DFT results

K2BaMnV2O8 (P-3m1) was studied in r2SCAN+U, where its site moments (Mn) equals 4.23 μB and its site moments (V) equals 0.07 μB.
CuNi2IrO6 (R3) was studied in r2SCAN+U, where its site moments (Cu) equals 0.82 μB and its site moments (Ir) equals 0.86 μB.
RbCrGeSe3 (P21/m) was studied in r2SCAN+rVV10, where its site moments (Cr) equals 2.92 μB.
Within r2SCAN+U, SrInPuBr6 (P-31c) is found to have a site moments (Pu) of 4.82 μB.
CsTlPaBr6 (P-31c) was studied in r2SCAN+rVV10, where its site moments (Pa) equals 0.97 μB.
K4Eu2UGe4O16 (P-1) was studied in r²SCAN, where its site moments (Eu) equals 5.92 μB.
Hf4Co (I4/m) was studied in r²SCAN, where its site moments (Co) equals 1.49 μB.
Within r²SCAN, ZrMnFeSi2 (I-4m2) is found to have a site moments (Mn) of 2.75 μB, a site moments (Fe) of 2.21 μB and a site moments (Si) of -0.06 μB.